beta-Ga2O3, zirconium–zirconium defect pair (Zr(Ga)–Zr(Ga))
functional: HSE06 hybrid DFT
binding energy (positive if they attract) (Zr_Ga(+1) + Zr_Ga(+1) → Zr_Ga–Zr_Ga(+2)): -0.26 eV

alpha-Al2O3 (R-3c), magnesium–germanium defect pair (Mg(Al)–Ge(Al))
functional: HSE06 hybrid DFT
binding energy (positive if they attract) (Ge_Al(+1) + Mg_Al(0) → Ge_Al–Mg_Al(+1)): 0.10 eV
binding energy (positive if they attract) (Ge_Al(+1) + Mg_Al(-1) → Ge_Al–Mg_Al(0)): 0.60 eV
binding energy (positive if they attract) (Ge_Al(-1) + Mg_Al(-1) → Ge_Al–Mg_Al(-2)): -0.37 eV

diamond cubic Si, lithium–gold defect pair (Li(i)–Au(Si))
functional: HSE06 hybrid DFT
binding energy (positive if they attract) (Au_Si(0) + Li_i(+1) → Au_Si–Li_i(+1)): 0.29 eV
binding energy (positive if they attract) (Au_Si(-1) + Li_i(+1) → Au_Si–Li_i(0)): 0.71 eV
binding energy (positive if they attract) (Au_Si(-1) + Li_i(+1) + e⁻ → Au_Si–Li_i(-1)): 1.13 eV
binding energy (positive if they attract) (Au_Si(-1) + Li_i(+1) + 2 e⁻ → Au_Si–Li_i(-2)): 1.16 eV

InGaZnO4 (P2/m), Zn on Ga's site next to a vacancy of Ga, an ordered alloy
functional: r2SCAN meta-GGA
remark: Zn_Ga–v_Ga(+1) can rearrange into a lower defect; the host may rearrange around Zn_Ga–v_Ga(+1); the host may rearrange around v_Ga(0); v_Ga can rearrange into a lower defect
binding energy (positive if they attract) (Zn_Ga(+1) + v_Ga(0) → Zn_Ga–v_Ga(+1)): 1.03 eV